Simulation summary

| compound | system | functional | remark | core-level Al 2p binding energy (from the valence band maximum of monoclinic HfO2, calibrated to one measured line) [eV] |
|---|---|---|---|---|
| monoclinic HfO2(001) film on an amorphous SiO2 substrate | added Al atom (bonded to 5 O at 1.77 to 2.00 Å; 1.0 Å into the monoclinic HfO2 from the interface) at an O vacancy with 2 Al in place of 2 Hf beside it (charge +2; 1.2 Å into the monoclinic HfO2 from the interface) in a stack | HSE06 ΔSCF | atoms' shifts narrowly missed their lab check; one small model of the interface; atoms move off their sites | 72.90 |